Simulation summary

| Compound | Case | Functional | Remark | Activation energy of the reverse reaction starting from the adsorbed products [eV] |
|---|---|---|---|---|
| 4H-SiC(0001) with a single hydrogen atom chemisorbed on each first-layer Si atom | etch step (*C)2SiF2 + HF(g) + H2O(g) → (*C)SiF3 + *CH + H2O(g) (HF breaking the Si-C back bond, with H2O as the proton's relay; once the site has reacted with 1 HF), 0.98 nm² cell | HSE06-D3(BJ)//r²SCAN+rVV10 | r2SCAN+rVV10 missed its lab check on barriers; on the hexagonally stacked one of this polytype's two terraces; other bonds change too | 2.79 |